Calculated properties

Crystal	Space group	Theory	Remark	ΔE_mix vs. Fm-3m EuS and Fm-3m EuSe [meV/atom]
ordered EuSe0.75S0.25	Pm-3m, #221	PBE	doubtful: it includes the strain energy of another functional's geometry	12.43